Computed values

Q: What does r2SCAN+rVV10 give for LiRaSeF (space group R-3m, rhombohedral)?
A: The volume is 24.6 Å^3/atom.

Task: estimate the r²SCAN result for Mn2BeGa (space group Fm-3m, cubic).
Answer: enthalpy of formation -0.11 eV per atom

Q: What does LDA give for Na6Si2O7 (space group P1)?
A: The mass per unit volume is 2.77 g/cm^3.

Task: estimate the PET-MAD result for aluminum orthophosphate (space group C2, monoclinic) (temperature: 1200).
Answer: mean α_L (300–1200 K) from uMLIP molecular dynamics -2.4 ×10⁻⁶ K⁻¹

Task: estimate the r²SCAN result for EuAu2Si2 (space group I4/mmm, tetragonal).
Answer: enthalpy of formation -0.58 eV per atom

Q: What does an optimally tuned hybrid (PBE-based) give for Ba2IF3 (space group P-3m1, trigonal)?
A: The optimally tuned short-range exact-exchange fraction is 50.4 % and the spatial spread of the Wannier orbital on which the hybrid functional is tuned is 2.42 Å².

Q: What does GGA-PBE give for Cs4RbMnS4 (space group I222)?
A: The volume is 40.3 Å^3/atom.

Q: What does GGA-PBE give for HoSI (space group R-3m, rhombohedral)?
A: The volume is 34.2 Å^3/atom.

Task: estimate the r2SCAN+rVV10 result for BaSnS2 (space group P21/c, monoclinic).
Answer: enthalpy of formation -1.53 eV per atom

Q: What does PBEsol+DMFT at 600 K, paramagnetic give for MgAlCrO4 spinel (space group Imma, orthorhombic) (double counting: following, kelvin: 600)?
A: The paramagnetic bandgap E_g calculated with DMFT is 2.9 eV, the largest screened local moment along one axis from paramagnetic DMFT is 2.9 μB and the highest DMFT-calculated instantaneous local moment along the quantization axis is 3.07 μB.

Task: estimate the r2SCANh result for K2LiAlP2 (space group P-4m2, tetragonal).
Answer: volume 22.2 Å^3/atom

Task: estimate the r2SCAN+rVV10 result for EuSnBi (space group I41/amd) (remark: the magnetic order is undecided).
Answer: net magnetic moment μ 0.00 Bohr magnetons per atom